| crystal | symmetry | case | functional | remark | result |
|---|---|---|---|---|---|
| AlGa3In2As6 | P1 | (001) biaxial strain, ε∥ = +2.4%, ε⊥ = 0 | PBEsol | doubtful: it relaxed to a cell whose proportions differ from the given one's by over 8% | calculated Eg 0.00 eV |
| Zn3CdS2Te2 | P-4m2 | - | RPBE | - | volume 27.0 A^3/atom |
| GaAs | P63/mmc | at 4 GPa | LDA (VWN)+SOC | - | DOS at the Fermi level 0.396 states/eV per atom |
| Mo4S3Se4Te | Cm | -0.8% [010] uniaxial strain | LDA | - | calculated Eg 0.58 eV |
| AgCuSn2 | Pnnm | - | WC | - | wavenumber of the lowest-lying optical phonon at the Brillouin zone centre (negative if imaginary) 18.42 cm⁻¹ |
| GaBN2 | P-6m2 | - | HSE06 | - | calculated direct band gap 3.120 eV |
| tin(IV) sulfide | - | two-dimensional (2D) nanosheet, ε_biax = +3% in plane | rSCAN | - | valence band maximum below the vacuum level 7.36 eV |
| Mo3W2VC6 | P3m1 | - | MACE-MPA-0 (machine-learned potential) | - | enthalpy of formation -0.14 eV/atom |
| VNbZnCdO7 | P1 | (001) biaxial strain, ε = -1% | r2SCAN+rVV10 | doubtful | electron effective mass 1.97 m₀ |
| NbZrHf2O8 | Pmm2 | -1.5% [100] uniaxial strain | AM05 | doubtful | DOS within ~0.4 eV of EF 0.258 states/eV per atom |
| Nb2CaSrO6 | P4/mmm | - | WC | doubtful | DOS within ~0.2 eV of EF 0.242 states/eV per atom |
| AlW3NbN5 | P3m1 | - | PW91 | - | volume 10.3 A^3/atom |
| SnSiC2 | P6_3mc | -0.5% [0001] uniaxial strain | PBE | - | static dielectric constant κ 12.2 |
| RuCo | Pm | +0.75% biaxial strain in the (001) plane | PBEsol | - | cell length a 4.473 Å; b-axis length 2.601 Å; c-axis lattice parameter 8.417 Å; volumetric mass density 11.04 g/cc; mean distance to the closest neighbouring atom 2.521 Å; shortest Ru–X distance (X in the first shell) 2.514 Å |
| NbTaK2O6 | P4/mmm | - | MACE-MPA-0 (machine-learned potential) | - | volume 13.2 A^3/atom |
| GeSiO4 | Cmmm | (100) biaxial strain, ε∥ = +2%, ε⊥ = 0 | GW (G0W0 from PBE) | - | calculated direct band gap 4.755 eV |
| PbSi7C8 | P3m1 | - | PBE | - | volume 11.4 A^3/atom |
| tetrasodium orthosilicate | P-1 | -3% [010] uniaxial strain | HSE06 | - | calculated direct band gap 4.947 eV |
| ZrNbN2 | P4/mmm | +3.6% biaxial strain in the (001) plane | PBE | without LO-TO splitting | highest Γ-point phonon frequency 509 cm⁻¹ |
| ReWNb2S8 | P3m1 | - | LDA | - | calculated Eg 0.00 eV |
| ZrTa5C6 | P2/m | - | PBEsol | - | shortest Ta–X distance (X in the first shell) 2.207 Å; largest Ta–ligand distance in the first coordination shell 2.243 Å |
| CoNa5SO2 | P4/mmm | - | vdW-DF-cx | - | maximum spin magnetic moment on a single atom 1.698 Bohr magnetons |
| Ga4TeSe3 | P3m1 | - | PET-OMAD-S+D3(BJ) (machine-learned potential) | without LO-TO splitting | highest Γ-point phonon frequency 303 cm⁻¹ |
| TiPbO2Se | P4mm | - | PBEsol | - | enthalpy of formation -1.84 eV/atom |